DFT results

## Au4Cu4Pt (I4/mmm)
DFT-r2SCAN results
states at the Fermi level per eV per atom of its element (Pt 5d): 0.22
states at the Fermi level per eV per atom of its element (Cu 3d): 0.11
states at the Fermi level per eV per atom of its element (Au 5d): 0.073